Calculated properties

Within SevenNet-l3i5 (machine-learned potential), hexagonal V₂InC (P6₃/mmc, #194) (-1.5% biaxial strain in the (0001) plane) is found to have a volume per atom of 13.3 Å³ per atom. tetragonal Ti₂CuAl (P4/mmm, #123) was studied in SevenNet-0 (machine-learned potential), where its volume per atom equals 15.2 Å³ per atom.